First-principles data

Q: What does r²SCAN with HSE06 band edges + a polaron self-interaction correction give for a hydrogen dopant on an oxygen site in rutile TiO₂ (at the chemical-potential limit giving the lowest formation energy, Δμ(H) = -0.71 eV, Δμ(O) = -3.71 eV (elemental references)) (remark: not checked against measurements)?
A: The formation energy with Fermi level at valence band top (charge 0) is 1.61 eV.